Task: estimate the rev-vdW-DF2//r2SCAN+rVV10 result for the reaction H(g) + Cl* → HCl(g) (abstraction by a radical) at a surface Si atom on Cl/Si(110) (cell cross-section 1.25 nm² parallel to the surface) (remark: not checked against measurements; includes the strain of a crowded layer).
Answer: adsorption energy prior to reaction, negative for binding -0.08 eV, reaction energy ΔE, separated reactants → separated products -1.09 eV, reaction energy from separated reactants to adsorbed products, before desorption -1.30 eV and desorption energy of the gaseous product 0.22 eV

Task: estimate the r2SCAN+rVV10 result for the reaction O-AlMe(OiPr)* + H → O-Al(OiPr)* + CH4 (ligand's removal by a hydrogen atom; following O-H* + AlMe2(OiPr) → O-AlMe(OiPr)* + CH4; the grafted Al is bonded to one O and one OH of the surface) on silanol-terminated SiO2(101) in the α-cristobalite structure, α_OH = 4.9 OH/nm² (single silanols only) (cell cross-section 1.63 nm² parallel to the surface) (remark: not checked against measurements).
Answer: adsorption energy prior to reaction, negative for binding -0.05 eV, reaction energy ΔE, separated reactants → separated products -0.89 eV, reaction energy from separated reactants to adsorbed products, before desorption -1.12 eV and desorption energy of the gaseous product 0.23 eV

Task: estimate the HSE06-D3(BJ)//r2SCAN+rVV10 result for the reaction NH3(g) → NH2* + H* (dissociative adsorption; NH2 goes to the Si atom and H to the C atom) at an atom of a step's edge and the lower terrace's nearest (bare C and bare Si) on otherwise H-covered 4H-SiC(0001) with bilayer steps (2.62 nm² cell) (remark: not checked against measurements).
Answer: adsorption energy prior to reaction, negative for binding -0.29 eV and energy of the product relative to the separated reactants -4.27 eV

Task: estimate the HSE06-D3(BJ)//r2SCAN+rVV10 with a ωB97M-V cluster correction result for the reaction SnCl2(g) + H* → SnHCl2* (insertion in a surface bond) at a surface Ge atom next to Ge on Si(001)-2×1 with H termination (calculated in a cell of 2.36 square nanometers) (remark: not checked against measurements).
Answer: adsorption energy prior to reaction (negative values indicate binding) -0.70 eV and energy of reaction from isolated reactants to product -0.71 eV

Task: estimate the HSE06-D3(BJ)//r2SCAN+rVV10 result for the ligand transfer F* + BBr3 → Br* + BFBr2, which hands Br to a top Ga atom (originally bonded to 3 F and 2 O) on fluorinated β-Ga2O3(010) with 11.6×10¹⁴ F/cm² (simulation cell with a 1.37 nm² cross-section parallel to the surface) (remark: not checked against measurements; the surface is metastable, as it has a lower form).
Answer: pre-reaction adsorption energy, negative for a bound state -1.80 eV and reaction energy from the separated reactants to the separated products, in the surface's lowest form found -1.39 eV

Q: What does ωB97M-V//r2SCAN+rVV10 give for the etch step *Hf + *OH + HF(g) → *Hf-F + H2O(g) (HF turning OH into H2O; once the site has reacted with 1 HF) on pristine amorphous HfO2 surface (simulation cell with a 1.19 nm² cross-section parallel to the surface) (remark: not checked against measurements; one patch of a glass that a learned potential made)?
A: The pre-reaction adsorption energy, negative for a bound state is -0.48 eV, the overall reaction energy, separated reactants to separated products is -0.08 eV, the reaction energy from the separated reactants to the adsorbed products, before desorption is -0.46 eV and the product desorption energy is 0.38 eV.

Task: estimate the r2SCAN+rVV10 result for the reaction Ge2H6(g) → Ge2H5* + H* (dissociative adsorption) at the two atoms of one dimer (bare Ge and bare Ge) on otherwise H-covered Ge(001)-2×1 (2.56 nm² cell) (remark: not checked against measurements).
Answer: adsorption energy prior to reaction, negative for binding -0.54 eV and energy of the product relative to the separated reactants -2.02 eV